Calculated properties

## Ba2ZnO3 in Pnma
rigid-ion Morse (force field) results
G_Hill: 35.92 GPa
polycrystalline Young's modulus (Hill): 91.68 GPa
ν_H: 0.276
longitudinal sound velocity v_l (polycrystalline): 4.289 km/s
polycrystalline shear wave velocity: 2.386 km/s
θ_D from elastic constants: 307.5 K

## CeSeH in P6_3/mmc
r²SCAN results
largest local magnetic moment (spin contribution): 0.915 μB